First-principles data

r2SCAN+rVV10 gives the reaction La-O + H2S → La-SH + H-O of one molecule with one La-O bond in La2Si2O7 glass (one representative 2.51 Å La–O bond, attacked La bonded to 8 O, leaving O bonded to 1 Si and 3 La at 103°, 106° and 118° to the bond, product state) (remark: a learned potential made the glass; other bonds change too; the molecule splits at another bond first; the attacked bond doesn't fully break) a distance from the attacked La to the leaving O of 2.65 Å, a distance from the attacked La to the molecule's S of 3.20 Å, a distance from the molecule's S to the transferred H of 3.86 Å and a distance from the leaving O to the transferred H of 1.00 Å.